Within r²SCAN+U, Ca2NbVO6 (P-1) is found to have a C11 of 283 GPa, a C12 of 118 GPa, a C13 of 121 GPa, a C22 of 287 GPa, a C23 of 120 GPa and a C33 of 314 GPa. La4Cu6MgS10 (P-1) was studied in r2SCAN meta-GGA, where its C11 equals 102 GPa, its C12 equals 59.0 GPa, its C13 equals 55.4 GPa, its C22 equals 151 GPa, its C23 equals 55.8 GPa and its C33 equals 130 GPa. C6H4CaN2O5 (P21/c) was studied in r²SCAN+rVV10, where its C44 equals 19.9 GPa, its C55 equals 8.1 GPa, its C66 equals 5.5 GPa, its C15 equals 5.2 GPa, its C25 equals 5.8 GPa and its C35 equals 18.1 GPa. MgSnAsP (Cc) was studied in r²SCAN+rVV10, where its C11 equals 98.9 GPa, its C12 equals 30.6 GPa, its C13 equals 49.2 GPa, its C22 equals 98.8 GPa, its C23 equals 49.1 GPa and its C33 equals 79.8 GPa. Within r2SCAN meta-GGA, MgAu3In (Cm) is found to have a C44 of 44.9 GPa, a C55 of 26.6 GPa, a C66 of 34.8 GPa, a C15 of -11.8 GPa, a C25 of -4.3 GPa and a C35 of -16.2 GPa. Within r2SCAN meta-GGA, LaMgAu4Al2 (R-3m) is found to have a C11 of 165 GPa, a C12 of 80.3 GPa, a C13 of 73.7 GPa, a C33 of 117 GPa, a C44 of 40.4 GPa and a C14 of -16.0 GPa. Within r²SCAN+rVV10, C6H9NO5S (P2_1) is found to have a C11 of 33.0 GPa, a C12 of 11.8 GPa, a C13 of 11.2 GPa, a C22 of 24.6 GPa, a C23 of 26.1 GPa and a C33 of 69.0 GPa. Within r2SCAN meta-GGA, V2Mo2Al3 (R-3m) is found to have a C11 of 287 GPa, a C12 of 135 GPa, a C13 of 133 GPa, a C33 of 260 GPa, a C44 of 69.7 GPa and a C14 of 41.1 GPa. Ba2WO5 (Pnma) was studied in r2SCAN meta-GGA, where its C11 equals 136 GPa, its C12 equals 44.9 GPa, its C13 equals 59.3 GPa, its C22 equals 183 GPa, its C23 equals 64.4 GPa and its C33 equals 163 GPa. Within r2SCAN meta-GGA, Ba3B6O11F2 (P21) is found to have a C11 of 150 GPa, a C12 of 47.5 GPa, a C13 of 72.2 GPa, a C22 of 207 GPa, a C23 of 78.0 GPa and a C33 of 112 GPa. Within r2SCAN meta-GGA, Cu2CdSiTeSe3 (Cm) is found to have a C11 of 107 GPa, a C12 of 34.2 GPa, a C13 of 51.1 GPa, a C22 of 104 GPa, a C23 of 53.0 GPa and a C33 of 78.8 GPa. Ti20Si12C (P2/m) was studied in r2SCAN meta-GGA, where its C46 equals 6.0 GPa. Within r2SCAN meta-GGA, Hf6FeTe2 (P-62m) is found to have a C11 of 214 GPa, a C12 of 98.8 GPa, a C13 of 81.2 GPa, a C33 of 202 GPa and a C44 of 86.3 GPa. Within r2SCAN meta-GGA, Y2Cu4AlGe3 (P-4m2) is found to have a C11 of 190 GPa, a C12 of 45.9 GPa, a C13 of 90.8 GPa, a C33 of 162 GPa, a C44 of 66.5 GPa and a C66 of 61.4 GPa. CoSn2 (cobalt distannide) (Fm-3m) was studied in r2SCAN meta-GGA, where its C11 equals 178 GPa, its C12 equals 66.8 GPa and its C44 equals 36.9 GPa. FeIrPd (P4/nmm) was studied in r2SCAN meta-GGA, where its C11 equals 393 GPa, its C12 equals 101 GPa, its C13 equals 180 GPa, its C33 equals 280 GPa, its C44 equals 117 GPa and its C66 equals 72.7 GPa. Within r2SCAN meta-GGA, Ba2SmCu3O6 (P4/mmm) is found to have a C11 of 228 GPa, a C12 of 106 GPa, a C13 of 54.6 GPa, a C33 of 125 GPa, a C44 of 27.6 GPa and a C66 of 82.9 GPa. Within r²SCAN+rVV10, C9H9FN2O (P-1) is found to have a C11 of 32.7 GPa, a C12 of 10.1 GPa, a C13 of 6.0 GPa, a C22 of 50.1 GPa, a C23 of 16.5 GPa and a C33 of 16.5 GPa. Within r2SCAN meta-GGA, WMo (Cmmm) is found to have a C11 of 525 GPa, a C12 of 185 GPa, a C13 of 183 GPa, a C22 of 484 GPa, a C23 of 225 GPa and a C33 of 481 GPa. Within r²SCAN+U, NiU3O10 (P-1) is found to have a C11 of 130 GPa, a C12 of 84.6 GPa, a C13 of 74.4 GPa, a C22 of 189 GPa, a C23 of 95.4 GPa and a C33 of 189 GPa. SrGeS2 (Pm) was studied in r2SCAN meta-GGA, where its C11 equals 77.1 GPa, its C12 equals 38.3 GPa, its C13 equals 25.3 GPa, its C22 equals 80.5 GPa, its C23 equals 26.9 GPa and its C33 equals 96.0 GPa. Nb11Ru (Immm) was studied in r2SCAN meta-GGA, where its C11 equals 229 GPa, its C12 equals 133 GPa, its C13 equals 191 GPa, its C22 equals 282 GPa, its C23 equals 141 GPa and its C33 equals 238 GPa. Within r²SCAN+rVV10, CuC2NH2Br (P-1) is found to have a C45 of -2.0 GPa, a C46 of 0.9 GPa and a C56 of -4.1 GPa. BaSrGe (P4/nmm) was studied in r2SCAN meta-GGA, where its C11 equals 49.7 GPa, its C12 equals 3.3 GPa, its C13 equals 19.8 GPa, its C33 equals 53.6 GPa, its C44 equals 7.6 GPa and its C66 equals 17.5 GPa.